Computed values

1. Ca3PtO4 (space group I4/mmm): DFT-LDA (remark: doubtful) directionally averaged hole effective mass (harmonic mean) 1.744 m_e
2. Al5P2AsBi2 (space group C2): r2SCAN meta-GGA directionally averaged hole effective mass (harmonic mean) 0.277 m_e
3. ordered PbS0.2Te0.8 (space group R3m): MS1 directionally averaged hole effective mass (harmonic mean) 0.782 m_e
4. CdTl2SiSe4 (space group I-42m): SOGGA11 (remark: doubtful: it relaxed to a cell whose proportions differ from the given one's by over 8%) directionally averaged hole effective mass (harmonic mean) 2.668 m_e
5. LiSb3O4Br2 (space group Amm2): DFT (PBEsol) directionally averaged hole effective mass (harmonic mean) 0.791 m_e, G_H 28.76 GPa, isotropic Young's modulus in the Voigt–Reuss–Hill (VRH) scheme 72.88 GPa, Poisson's ratio ν_H in the Hill approximation 0.267, longitudinal wave speed c_L in a polycrystal 3.959 km/s
6. In2Ga3AlP6 (space group P-4m2): DFT (PBEsol) directionally averaged hole effective mass (harmonic mean) 0.212 m_e, G_H 43.02 GPa, isotropic Young's modulus in the Voigt–Reuss–Hill (VRH) scheme 109.1 GPa, elastic constant C11 143.9 GPa, elastic constant C12 31.72 GPa
7. Mg2AsH (space group R-3m): r2SCAN meta-GGA (remark: doubtful) directionally averaged hole effective mass (harmonic mean) 0.404 m_e
8. Li2TeSeO6F2 (space group Cm): DFT-LDA (remark: doubtful) directionally averaged hole effective mass (harmonic mean) 5.834 m_e
9. MgCd3S3Se (space group Cm): TASK directionally averaged hole effective mass (harmonic mean) 0.593 m_e
10. BeZn3S4 (space group P-4m2): DFT (PBEsol) directionally averaged hole effective mass (harmonic mean) 0.412 m_e, G_H 39.78 GPa, isotropic Young's modulus in the Voigt–Reuss–Hill (VRH) scheme 102.9 GPa, elastic constant C11 143.5 GPa, elastic constant C12 37.39 GPa
11. Cs2K2Cd4As3P (space group Cm): HISS directionally averaged hole effective mass (harmonic mean) 0.136 m_e, energy relative to the composition-weighted average of CsKCd2P2 and CsKCd2As2 in their P-3m1 forms 2.272 meV atom⁻¹
12. Na2LiSbSe4 (space group I-4): AM05 directionally averaged hole effective mass (harmonic mean) 1.324 m_e
13. RbAgAu2Se2 (space group C2/m): HLE16 directionally averaged hole effective mass (harmonic mean) 0.850 m_e
14. Rb2K2AuICl2 (space group P2/m): WC (remark: doubtful) directionally averaged hole effective mass (harmonic mean) 1.659 m_e
15. Y4Se5S (space group P-1): r2SCAN meta-GGA (remark: doubtful) directionally averaged hole effective mass (harmonic mean) 0.487 m_e
16. Gd3GaO6 (space group Cm): HSE06 hybrid DFT (remark: doubtful) directionally averaged hole effective mass (harmonic mean) 1.209 m_e
17. As2TlO4F (space group C2/m): DFT (PBEsol) directionally averaged hole effective mass (harmonic mean) 1.226 m_e
18. Sr4O3F2 (space group C2/m): DFT (PBEsol) (remark: doubtful) directionally averaged hole effective mass (harmonic mean) 2.054 m_e
19. LiNbRhTl (space group F-43m): DFT (PBEsol) directionally averaged hole effective mass (harmonic mean) 0.301 m_e, G_H 57.59 GPa, isotropic Young's modulus in the Voigt–Reuss–Hill (VRH) scheme 153.2 GPa, elastic constant C11 198.7 GPa, elastic constant C12 126.8 GPa
20. ordered In0.6Ga0.4P (space group I-4m2): r2SCAN meta-GGA directionally averaged hole effective mass (harmonic mean) 0.195 m_e
21. BaB2PbO6 (space group R-3): SCAN directionally averaged hole effective mass (harmonic mean) 2.771 m_e
22. AgGaSTe (space group I2_12_12_1): r2SCAN+SOC (remark: doubtful) directionally averaged hole effective mass (harmonic mean) 0.251 m_e
23. PbH2CdO2Cl2 (space group P3m1): DFT (PBEsol) directionally averaged hole effective mass (harmonic mean) 1.538 m_e, G_H 11.61 GPa, isotropic Young's modulus in the Voigt–Reuss–Hill (VRH) scheme 31.98 GPa, elastic constant C11 67.16 GPa, elastic constant C12 42.64 GPa
24. Zn3HgSSe2Te (space group Pmm2): r2SCAN meta-GGA directionally averaged hole effective mass (harmonic mean) 0.218 m_e, highest Γ-point phonon frequency of the simulation cell 307.1 cm⁻¹, energy relative to the composition-weighted average of Hg4SSe2Te and Zn4SSe2Te in their Pmm2 forms 13.06 meV atom⁻¹
25. InAl4BP6 (space group P3m1): DFT (PBEsol) directionally averaged hole effective mass (harmonic mean) 0.285 m_e, G_H 42.04 GPa, isotropic Young's modulus in the Voigt–Reuss–Hill (VRH) scheme 108.7 GPa, elastic constant C11 139.6 GPa, elastic constant C12 62.27 GPa
26. Na2SrOsO6 (space group Fm-3m): HSE06 hybrid DFT (remark: doubtful) directionally averaged hole effective mass (harmonic mean) 2.822 m_e
27. Ba5CaSi2O2 (space group Imm2): HLE16 directionally averaged hole effective mass (harmonic mean) 0.393 m_e
28. Cu2HgSiS4 (space group I-42m): HSE06 hybrid DFT directionally averaged hole effective mass (harmonic mean) 0.544 m_e
29. ordered MgS0.2Se0.8 (space group Immm): OFR2 directionally averaged hole effective mass (harmonic mean) 0.604 m_e
30. BiSb3S4Se2 (space group Cm): optPBE-vdW directionally averaged hole effective mass (harmonic mean) 0.643 m_e
31. Cs3AsO4 (space group P63): GAM (remark: doubtful) directionally averaged hole effective mass (harmonic mean) 5.294 m_e
32. Na4LiInO4 (space group C2): DFT (PBEsol) (remark: doubtful) directionally averaged hole effective mass (harmonic mean) 1.904 m_e